Calculated properties

Compound; Symmetry; Functional; Remark; Result
K6AlSb3; P2_1/m; r²SCAN+rVV10; -; band centre from the valence band top (filled shells, Sb 5p) -1.18 eV
Pu2Rh2In; P4/mbm; DFT-r2SCAN; -; "states at the Fermi level per eV per atom of its element (Pu 6d) 0.36; states at the Fermi level per eV per atom of its element (Pu 5f) 2.19; states at the Fermi level per eV per atom of its element (Rh 4d) 0.30; states at the Fermi level per eV per atom of its element (In 5s) 0.033; states at the Fermi level per eV per atom of its element (In 5p) 0.31"
Ca4Cu3Zn; Pmm2; DFT-r2SCAN; -; "shear modulus 16.9 GPa; Young's modulus 44.1 GPa; Poisson ratio 0.31; density 3.56 g/cm³; hydrostatic bulk modulus 37.6 GPa; universal anisotropy index 1.0"
Ba2Ca3Al3Ge4; P-62m; DFT-r2SCAN; -; "states at the Fermi level per eV per atom of its element (Ba 5d) 1.08; states at the Fermi level per eV per atom of its element (Ca 3d) 0.55; states at the Fermi level per eV per atom of its element (Al 3p) 0.63; states at the Fermi level per eV per atom of its element (Ge 4s) 0.027; states at the Fermi level per eV per atom of its element (Ge 4p) 0.33"
SrNiAgGe; P4/nmm; DFT-r2SCAN; -; "interband ε2 (0.5 eV) 53; interband ε2 (0.75 eV) 31; interband ε2 (1 eV) 20; interband ε2 (1.25 eV) 16; interband ε2 (1.5 eV) 12; interband ε2 (2 eV) 9.4"
GeAsP; C2; r²SCAN+rVV10; -; mean electron effective mass 0.45 electron masses
TiNb3; Fm-3m; r²SCAN + SOC; -; spin magnetisation 0.26 T
Ba(AsF6)(BF4); Pnma; DFT-r2SCAN; -; "electron density of states mass 1.3 m_e; effective density of conduction states at 300 K 3.8e+19 per cm³; distance to the next conduction band 0.17 eV; hole density of states mass 19 m_e; effective density of valence states at 300 K 2.1e+21 per cm³; distance to the next valence band 0.00 eV"
Sr2O(CN2); R-3m; DFT-r2SCAN; -; mean electron effective mass 0.81 electron masses
V5CrAl2; I4/mmm; DFT-r2SCAN; -; largest spin moment within a sphere 0.94 μB
YNi4B2; P4_2/mnm; DFT-r2SCAN; -; "mean Bader charge (Y) 1.72 e; mean Bader charge (Ni) -0.15 e; mean Bader charge (B) -0.55 e"
α-selenium monobromide; -; r²SCAN+rVV10; -; "hole mass (along c) 0.95 m_e; hole mass (along a) 1.4 m_e; hole mass (along b) 8.1 m_e"
PdNb4Se8; P6_3/mmc; DFT-r2SCAN; -; resistivity times mean free path along worst axis 31.1 ×10⁻¹⁶ Ω m²
Sr2Rh3PtSb4; P-4m2; DFT-r2SCAN; -; "plasma frequency 4.19 eV; rms Fermi velocity 5.37 ×10⁵ m/s; resistivity times mean free path 15.9 ×10⁻¹⁶ Ω m²; lowest plasma frequency 2.63 eV; highest plasma frequency 4.78 eV; resistivity times mean free path along best axis 11.9 ×10⁻¹⁶ Ω m²"
Zr2RhGe; Pmc21; DFT-r2SCAN; metallic, and in good metals electrons carry most of the heat; "bulk over shear modulus 2.55; longitudinal sound speed 5.31 km/s; transverse sound speed 2.69 km/s; mean sound speed 3.02 km/s; Debye temperature 338 K; minimum lattice thermal conductivity 0.84 W/(m K)"
Y3RuPt2; Cmmm; DFT-r2SCAN; -; "electrons per atom (filled shells, Y 4d) 2.0; band centre from the Fermi level (filled shells, Y 4d) -2.78 eV; electrons per atom (filled shells, Ru 4d) 7.5; band centre from the Fermi level (filled shells, Ru 4d) -1.82 eV; electrons per atom (filled shells, Pt 5d) 9.0; band centre from the Fermi level (filled shells, Pt 5d) -3.60 eV"